Q: What does r2SCAN+rVV10 give for a surface Cu atom (bonded to 9 Cu, and to Zn of the adsorbate; level with the adsorbate-free surface's top heavy atom; one of 3 alike) beside reacted ZnMe2 (split into CH3Zn (on Cu) and CH3 (on Cu)) on adsorbate-free Cu(111) (coverage 1.14 per nm²) (remark: other products may be lower)?
A: The shortest bond length Cu-Cu is 2.49 Å, the longest bond length Cu-Cu is 2.53 Å and the bond length Cu-Zn (to the adsorbate) is 2.48 Å.